compound	symmetry	system	method	remark	surface energy γ [J/m2]
MgZnNF	P-6m2	(11-20) surface, 3.5 Å film	PBEsol+D3	doubtful: it includes the strain energy of another functional's geometry	0.7